EAM (force field) gives a (0 1 0)-oriented surface of Mo$_2$Ti [P2$_1$/m] (6.6 Å thick) a γ$_{surf}$ of 1.89 J/m2.
PBEsol gives a (1 0 0)-oriented surface of D022 Al$_3$Ti [I4/mmm] (9.5 Å thick) a γ$_{surf}$ of 1.99 J/m2.